Task: estimate the r2SCAN molecular dynamics result for a recoiling Hf atom in HfO2 (monoclinic baddeleyite structure, axes a < b < c, β = 99°, bonded to 7 O, 192-atom cell at 0 K, kicked along [-0.6 -0.44 1], 25° from pointing at a bonded neighbour, on a line that passes 0.9 Å from the O atom 2.0 Å ahead, one trajectory after a recoil of 17.2 eV) (remark: may be off, as a trajectory didn't conserve energy well).
Answer: PKA displacement at t = 10.55 fs 0.45 angstrom, PKA displacement at t = 13.35 fs 0.56 angstrom, PKA displacement at t = 19.43 fs 0.77 angstrom, PKA displacement at t = 28.18 fs 1.03 angstrom, PKA displacement at t = 42.31 fs 1.33 angstrom and PKA displacement at t = 61.06 fs 1.52 angstrom